Pt10Au3Zn3 (space group Pmma, #51), (001) surface plane by RPBE => RPBE adsorption energy of H 0.12 eV, RPBE adsorption energy of S -0.24 eV, RPBE adsorption energy difference E_ads(H) − E_ads(S) 0.37 eV
CrB-type YGe, (010) surface plane, slab: large by RPBE => RPBE adsorption energy of H -0.36 eV
Pr9In2As8 (space group R-3m, #166), (10-119) surface plane by RPBE => RPBE adsorption energy of H -0.08 eV
In5Bi3O (space group I4/mcm, #140), (001) surface plane by RPBE (remark: relaxed again to a c axis 6% longer than its try's) => RPBE adsorption energy of H -0.07 eV, adsorption energy of OH calculated with the RPBE functional 0.10 eV, RPBE adsorption energy difference ΔE_H − ΔE_OH -0.16 eV
Sc4W4C7 (space group R3m, #160), (01-12) surface plane by RPBE => RPBE adsorption energy of H -0.69 eV
Ni2InSb (space group P-6m2), (11-22) surface by RPBE => RPBE adsorption energy of H -0.15 eV
Ni2PdPt6 (space group P-31m), (0001) surface, slab: large by RPBE => RPBE adsorption energy of H -0.10 eV, RPBE adsorption energy of S -0.77 eV, RPBE adsorption energy difference E_ads(H) − E_ads(S) 0.67 eV
Pt4Cu3 (space group R-3m), (0001) surface by RPBE => RPBE adsorption energy of H -0.20 eV
HfZnGa2 (space group P4/mmm), (111) surface, slab: large by RPBE => RPBE adsorption energy of H -0.23 eV
NiAlSi (space group F-43m), (111) surface by RPBE => RPBE adsorption energy of H -0.45 eV
L10 PtZn (space group P4/mmm, #123), (101) surface plane by RPBE => RPBE adsorption energy of H -0.26 eV, RPBE adsorption energy of S -0.70 eV, RPBE adsorption energy difference E_ads(H) − E_ads(S) 0.44 eV
LiNiSn (space group P21/m, #11), (10-2) surface plane by RPBE => RPBE adsorption energy of H -0.69 eV
Cu3SbTe4 (space group I-42m, #121), (102) surface plane, slab: large by RPBE (remark: relaxed again to a volume 9% larger than its try's) => RPBE adsorption energy of H 0.07 eV, adsorption energy of CO calculated with the RPBE functional -0.52 eV, RPBE adsorption energy difference ΔE_H − ΔE_CO 0.59 eV
Zr2CO (space group P63mc), (0001) surface by RPBE => RPBE adsorption energy of H -1.17 eV
Cr3Se5 (space group P2/m, #10), (001) surface plane, slab: large by RPBE => RPBE adsorption energy of H -0.21 eV, adsorption energy of OH calculated with the RPBE functional 0.96 eV, RPBE adsorption energy difference ΔE_H − ΔE_OH -1.18 eV
Li6Mg5Ni14Cu4Bi16 (space group R-3m, #166), (0001) surface plane by RPBE (remark: relaxed again to a volume 9% larger than its try's) => RPBE adsorption energy of H 0.12 eV
TlTi2TaS6 (space group P-31m, #162), (0001) surface plane, slab: large by RPBE => RPBE adsorption energy of H 0.63 eV
Mn4Fe3CuAs4 (space group P-42m, #111), (001) surface plane, slab: large by RPBE => RPBE adsorption energy of H 0.17 eV, adsorption energy of CO calculated with the RPBE functional -0.86 eV, RPBE adsorption energy difference ΔE_H − ΔE_CO 1.04 eV
Ta7Nb2Te (space group P21/c), (100) surface, slab: large by RPBE => RPBE adsorption energy of H -0.41 eV, RPBE adsorption energy of Cl -0.47 eV, RPBE adsorption energy difference E_ads(H) − E_ads(Cl) 0.06 eV
BiIrSe (space group Pbca, #61), (001) surface plane by RPBE => RPBE adsorption energy of H 0.04 eV
TiTa3C4 (space group Pm-3m), (100) surface by RPBE => RPBE adsorption energy of H 0.23 eV
Ni5Zn3GaAs (space group P4mm), (001) surface by RPBE (remark: relaxed again to a volume 9% larger than its try's) => RPBE adsorption energy of H 0.14 eV
Hf3TiC4 (space group R-3m), (01-18) surface, slab: large by RPBE => RPBE adsorption energy of H -0.55 eV, RPBE adsorption energy of N -0.16 eV, RPBE adsorption energy difference E_ads(H) − E_ads(N) -0.39 eV
Pd2OsTe6 (space group P-31m, #162), (0001) surface plane, slab: large by RPBE => RPBE adsorption energy of H 0.04 eV, adsorption energy of OOH calculated with the RPBE functional 4.24 eV, RPBE adsorption energy difference ΔE_H − ΔE_OOH -4.20 eV